## transition state of the gas-phase protolysis Ru(C2H5)Cp(CO)2 + H2O2 → Ru(OOH)Cp(CO)2 + C2H6, singlet pathway
ωB97X-D3(BJ) results
interatomic distance R(Ru-C) of the cleaving bond: 2.35 Å
Ru–C Mayer BO (bond being broken): 0.49
interatomic distance R(H-O) of the cleaving bond: 1.37 Å
H–O Mayer BO (bond being broken): 0.30
r(Ru–O) for the bond being formed: 2.25 Å
Mayer bond order (MBO) of the Ru–O bond being formed: 0.35

## gaseous Ru(CO)(NH3), name: ammine(carbonyl)ruthenium
ωB97X-D3(BJ) results
distance between the ruthenium and carbon atoms: 1.827 Å
distance between the ruthenium and nitrogen atoms: 2.240 Å
angle between the Ru–C and Ru–N bonds: 179 °

## gaseous Ru(CO)4(PF3), name: tetracarbonyl(trifluorophosphine)ruthenium
ωB97X-D3(BJ) results
Ru–C interatomic distance (central atom to ligand): 1.948 Å
distance between the ruthenium and phosphorus atoms: 2.210 Å
narrowest C–Ru–C angle: 90 °
θ_max(C–Ru–C): 178 °
smallest angle between Ru–C and Ru–P bonds at the same Ru atom: 91 °
maximum C-Ru-P angle: 118 °

## product complex of the gas-phase reaction Ru(EtCp)(dmpd) + Si(NH2)4 → Ru(NHSi(NH2)3)(EtCp) + Hdmpd, singlet; second reactant: a molecular model of an amino group; surface modeled: silicon nitride; Hdmpd: 2,4-dimethyl-1,3-pentadiene, dmpd: 2,4-dimethylpentadienyl
ωB97X-D3(BJ) results
ruthenium–carbon distance for the bond that the reaction cleaves: 2.13 Å
Mayer bond order (MBO) of the Ru–C bond cleaved during the reaction: 2.43
hydrogen–nitrogen distance for the bond that the reaction cleaves: 2.60 Å
Mayer bond order (MBO) of the H–N bond cleaved during the reaction: 0.00
d(Ru–N) for the bond formed by the reaction: 2.08 Å
Mayer bond index of the Ru-N bond that the reaction creates: 0.62

## transition state of the gas-phase ligand exchange Ru(CH3)Cp(CO)2 + SiH2Cl2 → RuCpCl(CO)2 + SiH2ClCH3, singlet pathway
ωB97X-D3(BJ) results
interatomic distance R(Ru-C) of the cleaving bond: 2.83 Å
Ru–C Mayer BO (bond being broken): 0.17
interatomic distance R(Si-Cl) of the cleaving bond: 2.67 Å
Si–Cl Mayer BO (bond being broken): 0.39
r(Ru–Cl) for the bond being formed: 3.11 Å
Mayer bond order (MBO) of the Ru–Cl bond being formed: 0.27

## the product complex of the gas-phase ligand exchange Ru(CH3)Cp(CO)2 + BH3 → RuHCp(CO)2 + BH2CH3, singlet
ωB97X-D3(BJ) results
ruthenium–carbon distance for the bond that the reaction cleaves: 3.72 Å
Mayer bond order (MBO) of the Ru–C bond cleaved during the reaction: 0.00
boron–hydrogen distance for the bond that the reaction cleaves: 1.51 Å
Mayer bond order (MBO) of the B–H bond cleaved during the reaction: 0.27
d(Ru–H) for the bond formed by the reaction: 1.63 Å
Mayer bond index of the Ru-H bond that the reaction creates: 0.60

## the transition state of the gas-phase reaction RuCp2 + SiH(NH2)3 → RuHCp + Si(NH2)3(cyclo[CHCHCHCHCH]), singlet path; second reactant: a molecular model of a hydride on nitride; surface modeled: silicon nitride
ωB97X-D3(BJ) results
remark: another of the model's groups binds in the highest saddle, which may lie too low
interatomic distance R(Ru-C) of the cleaving bond: 2.32 Å
Ru–C Mayer BO (bond being broken): 0.34
interatomic distance R(Si-H) of the cleaving bond: 1.73 Å
Si–H Mayer BO (bond being broken): 0.47
r(Ru–H) for the bond being formed: 1.65 Å
Mayer bond order (MBO) of the Ru–H bond being formed: 0.48

## transition state of the gas-phase protolysis RuCp2 + HI → RuCpI + CpH, singlet pathway
ωB97X-D3(BJ) results
interatomic distance R(Ru-C) of the cleaving bond: 2.19 Å
Ru–C Mayer BO (bond being broken): 2.12
interatomic distance R(H-I) of the cleaving bond: 2.46 Å
H–I Mayer BO (bond being broken): 0.18
r(Ru–I) for the bond being formed: 3.69 Å
Mayer bond order (MBO) of the Ru–I bond being formed: 0.19

## gaseous RuMeCl, name: chloro(methyl)ruthenium
ωB97X-D3(BJ) results
remark: a ground state's spin is unsure
distance between the ruthenium and carbon atoms: 2.074 Å
distance between the ruthenium and chlorine atoms: 2.278 Å
angle between the Ru–C and Ru–Cl bonds: 162 °

## reactant complex of the gas-phase reaction Ru(EtCp)(dmpd) + C6H5OH → Ru(OC6H5)(EtCp) + Hdmpd, singlet; second reactant: a molecular model of a phenolic hydroxyl; surface modeled: an oxidised carbon mask, or a resist; Hdmpd: 2,4-dimethyl-1,3-pentadiene, dmpd: 2,4-dimethylpentadienyl
ωB97X-D3(BJ) results
ruthenium–carbon distance for the bond that the reaction cleaves: 2.14 Å
Mayer bond order (MBO) of the Ru–C bond cleaved during the reaction: 2.96
hydrogen–oxygen distance for the bond that the reaction cleaves: 0.98 Å
Mayer bond order (MBO) of the H–O bond cleaved during the reaction: 0.89
d(Ru–O) for the bond formed by the reaction: 3.55 Å
Mayer bond index of the Ru-O bond that the reaction creates: 0.00

## the transition state of the gas-phase reaction RuCp2 + Si(CH3)(OSiH3)3 → Ru(CH3)Cp + Si(OSiH3)3(cyclo[CHCHCHCHCH]), singlet path; second reactant: a molecular model of a methyl; surface modeled: a low-k organosilicate
ωB97X-D3(BJ) results
remark: another of the model's groups binds in the highest saddle, which may lie too low
interatomic distance R(Ru-C) of the cleaving bond: 2.24 Å
Ru–C Mayer BO (bond being broken): 1.04
interatomic distance R(Si-C) of the cleaving bond: 2.24 Å
Si–C Mayer BO (bond being broken): 0.58
r(Ru–C) for the bond being formed: 2.28 Å
Mayer bond order (MBO) of the Ru–C bond being formed: 0.56

## the product complex of the gas-phase protolysis Ru(C2H5)Cp(CO)2 + HI → Ru(C2H5)I(CO)2 + CpH, singlet
ωB97X-D3(BJ) results
ruthenium–carbon distance for the bond that the reaction cleaves: 2.41 Å
Mayer bond order (MBO) of the Ru–C bond cleaved during the reaction: 0.79
hydrogen–iodine distance for the bond that the reaction cleaves: 4.31 Å
Mayer bond order (MBO) of the H–I bond cleaved during the reaction: 0.00
d(Ru–I) for the bond formed by the reaction: 2.70 Å
Mayer bond index of the Ru-I bond that the reaction creates: 0.82

## gas-phase ligand exchange Ru(EtCp)(dmpd) + Al(CH3)3 → Ru(EtCp)(CH3) + Al(dmpd)(CH3)2, dmpd: 2,4-dimethylpentadienyl
ωB97X-D3(BJ) results
length of the newly formed Ru–C bond in the first product: 2.06 Å
MBO(Ru–C) for the new bond in the first product: 0.93
Hirshfeld stockholder charge on the first product's ruthenium atom: 0.36 e
r_Al–C (new bond in product 2): 1.99 Å
Mayer bond order of the new Al-C bond in the second product: 1.44
Hirshfeld charge of the aluminum atom in the second product: 0.46 e

## gas-phase reaction Ru(C2H5)Cp(CO)2 + SiH(OSiH3)3 → Ru(Si(OSiH3)3)Cp(CO)2 + C2H6, second reactant: a molecular model of a hydride; surface modeled: silica
ωB97X-D3(BJ) results
reacting Ru-C bond length in reactant 1: 2.13 Å
Ru–C Mayer bond order in the first reactant (reacting bond): 0.91
Hirshfeld charge of Ru in the first reactant: 0.33 e
R_H–Si (reacting bond in reactant 2): 1.47 Å
Mayer bond order in reactant 2 of the H–Si bond involved in the reaction: 0.97